Simulation summary

| compound | system | functional | remark | C_Q(⁶⁷Zn) [MHz] |
|---|---|---|---|---|
| amorphous InGaZnO4 of low density (5.24 g/cm³) | Zn atom (bonded to 4 O; 2.50 Å from the defect) at an O vacancy holding two H (charge +2; as one H on metal and a hydroxyl; the missing O was bonded to 1 In, 1 Ga and 1 Zn; nearest metals Ga at 1.6 Å, Zn at 2.0 Å, Zn at 3.0 Å, In at 3.0 Å and In at 3.6 Å) | LAK on r²SCAN geometries | such values missed their lab check; a learned potential made the glass | -15.8 |